DFT results

Calculations on Ba6 F1 Ge2 N1 (Fm-3m, No. 225) with r2SCAN+rVV10 yield an atomic volume of 31.5 Å³/atom.